DFT results

Within Stillinger-Weber (force field), ordered Cd0.25Zn0.75S0.75Se0.25 [Amm2, orthorhombic] is found to have a compression modulus of 80 GPa. Within r²SCAN, Ti5Ag3 [P4/mmm, tetragonal] is found to have a compression modulus of 118 GPa. Ag7In [Fmmm, orthorhombic] was studied in HSE06, where its compression modulus equals 87 GPa. Y2AsSb [P3m1] was studied in MACE-MPA-0 (machine-learned potential), where its compression modulus equals 65 GPa.